BaTe (P63/mmc) was studied in HSE06 (remark: doubtful: it includes the strain energy of another functional's geometry), where its formation energy equals -2.0 eV/atom. Experimentally, BaTe (NaCl type (B1), Fm-3m) has a formation enthalpy of -266 kJ/mol (298 K).
monoclinic K2ThSnS4 (P2/m, No. 10) was studied in PBEsol, where its formation energy equals -1.4 eV/atom.
cubic CaIn2O4 (Fd-3m, No. 227) was studied in HSE06, where its formation energy equals -2.0 eV/atom.
Cd3SnTe4 (R-3m) was studied in BEEF-vdW (remark: doubtful: it includes the strain energy of another functional's geometry), where its formation energy equals -0.3 eV/atom.
HfIr (P4/mmm) was studied in PBEsol, where its formation energy equals -0.9 eV/atom. When HfIr (phase not stated) is measured, the formation enthalpy is -196.1 kJ/mol, or -1.016 eV/atom (crystal structure not reported).
Within HSE06, tetragonal PbSn4SeTe4 (I4/mmm, No. 139) is found to have a formation energy of -0.3 eV/atom.
Within r2SCAN, tetragonal BeZnS2 (I-42d, No. 122) is found to have a formation energy of -1.1 eV/atom.
Within vdW-DF-C09, Cs3Cd2Cl7 (I4/mmm) is found to have a formation energy of -2.0 eV/atom.